DFT results

At the r2SCAN+rVV10 level, the etch step (*O)3SiF + SF4(g) → (*O)2SiF2 + *OSF3 (SF4 breaking the Si-O back bond) on amorphous SiO2 with 4.1 OH per nm² (at the Si that starts bonded to F at 1.58, O at 1.60, O at 1.61 and O at 1.63 Å, whose 1.60 Å bond breaks, 1.45 nm² cell) (remark: this method missed its lab check on barriers; one patch of a glass that a learned potential made; one site of one small amorphous model; the reference surface relaxed to a lower form; the surface is metastable, as it has a lower form) shows an activation barrier relative to the adsorbed reactants of 0.91 eV, an E_TS (relative to separated reactants) of 0.36 eV, a reverse barrier of 0.21 eV and an E_a,overall (largest value of later-state energy minus earlier-state energy) of 0.91 eV.

According to HSE06-D3(BJ)//r2SCAN+rVV10 with a ωB97M-V cluster correction, the etch step (*Si)SiBr3 → *SiBr + SiBr2(g) (SiBr2 leaving; once the site has reacted with 2 HBr) on dimer-reconstructed Si(100)-(2×1) surface with each dimer atom capped by one Br (1.18 nm² cell) (remark: r2SCAN+rVV10 missed its lab check on barriers; includes the strain of a crowded layer) has a ΔE‡ of 1.37 eV and a reverse activation energy from the adsorbed products of 1.34 eV.